DFT results

formula & symmetry & functional & result \\
\hline
CoF₂·2H₂O & P-1 & r²SCAN+U+rVV10 shifted to the HSE06 gap & refractive index at 589 nm (at 38° from a) 1.49; refractive index at 589 nm (at 32° from b) 1.54; refractive index at 589 nm (at 44° from c) 1.55 \\
Mg₅Cu₄Ag & P4/mmm & r²SCAN & shear modulus 39.0 GPa; Young's modulus 99.8 GPa; Poisson ratio 0.28; density 5.10 g/cm³; hydrostatic bulk modulus 75.7 GPa; universal anisotropy index 2.3 \\